Simulation summary

ωB97X-D3(BJ) predicts that the transition state for gas-phase ligand exchange between SiH₂Br₂ and AlH₃ to give SiH₃Br and AlH₂Br (singlet path) has a distance between the Si and Br atoms of the bond being broken of 2.55 angstrom, a MBO of the breaking Si–Br bond of 0.59, a distance between the Al and H atoms of the bond being broken of 1.70 angstrom, a MBO of the breaking Al–H bond of 0.40, a forming Si–H bond length of 1.64 angstrom and a Mayer bond order of the forming Si-H bond of 0.52.